Formula; Space group; Theory; Result
V2Cl5F; Fdd2; r2SCAN meta-GGA; V/N 22.9 Å³ per atom
orthorhombic K2CoS2; Ibam; HSE06 hybrid DFT; calculated band gap 3.70 eV
orthorhombic Co2VO4(AsO4); Amm2; r²SCAN+U; V/N 11.6 Å³ per atom
orthorhombic FeN2; Pnnm; r2SCAN meta-GGA; "maximum spin polarization of the current over all directions 0.0 %; maximum altermagnetic spin splitting 0.00 eV; mean altermagnetic spin-splitting energy ⟨ΔE⟩ 0.000 eV; energy by which the lowest altermagnetic ordering is favored over its best non-AM competitor -35.5 meV per magnetic atom"